Calculated properties

Task: estimate the harmonic transition-state theory on optB88-vdW//rev-vdW-DF2 result for the reaction Hf(CH3)2(Cp)* → Hf(CH3)(Cp)* + CH3* on Hf/N-terminated HfN(100) (remark: the same calculation in rev-vdW-DF2 missed its lab check on barriers; the saddle has no imaginary mode on a rigid slab).
Answer: log10 of the forward rate coefficient in s⁻¹ at 200 °C 5.8, log10 of the forward rate coefficient in s⁻¹ at 300 °C 7.0, log10 of the forward rate coefficient in s⁻¹ at 400 °C 7.8 and log10 of the reverse rate coefficient in s⁻¹ per surface site at 300 °C, for unit coverages of the reacting species 6.9

Q: What does DFT-r2SCAN give for polar orthorhombic (Pca21) Hf0.5Zr0.5O2 with Ce on 12.5% of the cation sites ((001) film at +2% biaxial strain, one quasi-random Hf14Zr14Ce4O64 cell, uniform polarization reversal with the polar and spacer layers swapping roles) (remark: not checked against measurements)?
A: The polarisation switching barrier is 8.5 meV per formula unit, the E$_{reversed}$ − E$_{initial}$ (dopants fixed in place) is 3.7 meV per formula unit and the P$_{sp}$ (half the switching charge along c) is 37.8 μC/cm².

Q: What does r2SCAN+rVV10 give for a slab model of the antipolar orthorhombic Pbca ZrO$_{2}$ (001) surface (free-standing, 6 cation layers) (indexed on a 10.1 × 5.3 × 5.1 Å cell, with 2 × (O replaced by NH) on each face per 53 Å² cell) (remark: not checked against measurements; the bare film is only metastable)?
A: The reaction energy ΔE per replacement of O with NH on the pristine film, consuming NH$_{3}$ and releasing H$_{2}$O (negative if favourable) is 1.142 eV.

Task: estimate the r2SCAN ΔSCF on r2SCAN+rVV10 geometries result for a C atom (in CF2; bonded to 2 F, and to O and Si of the surface) of reacted CF2 (inserted into a surface Si-O bond) on a-SiO$_{2}$ with F coverage of 4.1 nm⁻² (coverage 0.69 per nm²) (remark: not checked against measurements; one small patch, and a learned potential made the glass; the surface is metastable, as it has a lower form; other products may be lower).
Answer: ΔE$_{B}$(C 1s) relative to C bound to 2 F in CF$_{2}$(g) -1.54 eV, C 1s XPS shift due to initial-state effects, relative to C with 2 bonded F neighbors in CF$_{2}$ vapor 0.96 eV and final-state contribution to the C 1s core-level shift relative to C bonded to 2 F in gas-phase CF$_{2}$ -2.50 eV

Q: What does r2SCAN on r2SCAN+rVV10 geometries give for a Si atom (bonded to F and 3 C) of intact adsorbed SiMe3F on clean Mo(110) (coverage 0.89 per nm²) (remark: at best metastable, as a reacted form is lower; the hole is probably overscreened in this small cell)?
A: The Q$_{Bader}$ of Si (final state, incl. core-hole charge) is 2.17 e and the ΔN$_{Bader}$ of the adsorbate (core-hole state minus ground state, overestimates charge transfer) is 0.37.

Q: What does r2SCAN+rVV10 give for one In adatom at the A step of Pd(111), the step with a square microfacet (remark: the slab's magnetism may be an artefact)?
A: The step attachment energy at the ascending step edge, relative to the terrace (negative if bound to the step) is -0.808 eV.

Task: estimate the r2SCAN+rVV10 result for the band of the symmetric Mo-F stretch of F bonded to two Co and Mo (mixed with the symmetric Co-F stretch of F bonded to two Co and Mo; one mode per cell) at the reacting site after the step MoF6 → MoF5* + F* on clean Co(0001) (0.8 nm² cell) (remark: the product may have lower forms).
Answer: d$_{avg}$ of the bonds involved in the stretching mode 2.145 Å, Cartesian interatomic force constant along the bond 3.9 eV/Å² and relative weight of the specified vibration in the band 63 %

Q: What does r2SCAN+rVV10 give for t-phase Hf$_{0.5}$Zr$_{0.5}$O$_{2}$ (P42/nmc) doped with 6.25% La (cation-site basis) and 3.12% Cl (anion-site basis) (stress-free, one quasi-random Hf15Zr15La2O62Cl2 cell) (remark: this method missed its lab check; the tetragonal cell is distorted, and is tetragonal only on average)?
A: The total energy difference with respect to the polar Pca2_1 polymorph is 28.9 meV per formula unit.

Q: What does DFT-r2SCAN give for cleavage on the (211) plane of CuBe in Pm-3m (remark: this method missed its lab check; leaves out plastic flow and lattice trapping)?
A: The lowest mode-I Griffith critical stress intensity K$_{G}$ among all crack-front directions is 0.98 MPa m^0.5 and the Griffith fracture toughness K_Ic (max. over crack front orientations) is 1.04 MPa m^0.5.

Task: estimate the DFT-HSE06 result for interstitial Cl in ferroelectric LiTaO3 in R3c (remark: a lower state may be missing; the guest may have taken a host atom's site; a further charge may be stable; this method missed its lab check).
Answer: upper limit of the stable charge-state range 5 e

Task: estimate the result of a mean-field microkinetic model on optB88-vdW//rev-vdW-DF2 (worse than guessing on published processes) for thermal ALD of NiSi on Ni/Si-terminated NiSi(010) (axes b < a < c) from Ni(PF$_{3}$)$_{4}$, then SiH$_{3}$N(CH$_{3}$)$_{2}$ (doses: 10 Pa for 2 s then 100 Pa for 10 s, with 5 s purges) (remark: this model missed its lab check; no growth of NiSi, with solid C favoured; that may be false, as this functional puts deposition too far uphill).
Answer: net Ni deposition per ALD cycle at 300 °C 0.00 atoms/nm², net Si deposition per ALD cycle at 300 °C 0.00 atoms/nm², net Ni deposition per ALD cycle at 400 °C 0.00 atoms/nm² and net Si deposition per ALD cycle at 400 °C 0.00 atoms/nm²

Task: estimate the DD-r2SCAN result for a substitutional molybdenum impurity at the indium site complexed with a fluorine interstitial in cubic indium oxide (in its lowest form at each charge) (remark: the supercell may bias an open shell's anisotropy; not checked against measurements).
Answer: minimum dE_f/dε over defect orientations for biaxial tensile strain in the (001) plane, charge state 0 -20 meV/%, upper bound over defect orientations of the formation energy change per unit tensile biaxial strain in the (001) plane, defect charge 0 -7 meV/%, strain sensitivity of the defect formation energy under [110] uniaxial tensile stress, signed minimum over orientations (q = 0) -24 meV/% and dE_f/dε for uniaxial stress ∥ [110] (ε > 0 in tension, q = 0, max. over orientations) 13 meV/%

Task: estimate the r2SCAN+rVV10 result for α-In$_{2}$Se$_{3}$-type Al$_{2}$Se$_{2}$Te QL, atomic order Se-Al-Te-Al-Se (bottom first) (lowest form kept from a search in a 1×1 cell, on the polar form's lattice, space group C2) (remark: not checked against measurements; only roughly relaxed, and may have returned to the polar or another known form).
Answer: magnitude of ΔV across it 0.01 V and thickness between the outermost atomic planes 6.26 Å

Task: estimate the BEEF-vdW on rev-vdW-DF2 geometries result for an ordered monolayer of the sulfonic acid C8H18O3S (R-SO3H → RSO3* + H*, R = octyl, H* on a surface anion) on clean RuO$_{2}$(110) (5.1 molecules per nm², 2 per cell) (remark: this kind of calculation missed its lab check; r2SCAN+rVV10's magnetism here may be an artefact; such changes were mostly too negative; not every molecule is bonded to the surface; protons moved, so the layer isn't quite the equation's product; without spin, though the layer may be magnetic).
Answer: work-function modification Δϕ due to the coating -0.73 eV

Task: estimate the r2SCAN on r2SCAN+rVV10 geometries result for a surface Hf atom (bonded to 6 O, and to C of the adsorbate; 0.9 Å below the adsorbate-free surface's top heavy atom; one of 2 alike) beside the adsorbed product of the step CCTBA → CO* + C11H10Co2O5* (CCTBA dissociates at its Co-C bond) on clean ($\bar{1}$11) face of HfO$_{2}$ in the monoclinic phase (coverage 0.76 per nm²) (remark: the product may have lower forms).
Answer: ground-state partial charge on Hf from Bader analysis 2.61 e and spread of the Hf 4f7/2 initial-state shifts across like atoms (highest minus lowest) 0.15 eV

Q: What does r2SCAN on HSE06 geometries give for Ga on Mg's site next to interstitial H in MgO in Fm-3m (charge -1, spin 1/2, about C3v symmetry) (remark: this charge is never the stable one)?
A: The total net spin on gallium atoms is 0.41 electrons, the total net spin on hydrogen atoms is 0.10 electrons, the total net spin on magnesium atoms is 0.07 electrons and the total net spin on oxygen atoms is 0.43 electrons.